First-principles data

r2SCAN+U+rVV10 shifted to the HSE06 gap run on Ga2CrCl8 [C2/m] finished: optical absorption edge at 1 μm⁻¹ (direct transitions only) = 3.54 eV, computed absorption onset energy minus bandgap = 0.05 eV, optical absorption edge at 10 μm⁻¹ (direct transitions only) = 6.69 eV, absorption coefficient at 589 nm from direct transitions = 0.00 per μm, limiting efficiency of a 0.5-micrometre-thick solar cell based on the direct absorption spectrum = 0.3 %
DFT-r2SCAN run on O18Ra2Ru7 [P-1] finished: Ru 4d electron count per atom (filled states) = 5.8, band center ε_4d − E_VBM of occupied Ru states = -4.10 eV, O 2p electron count per atom (filled states) = 4.8, band center ε_2p − E_VBM of occupied O states = -4.26 eV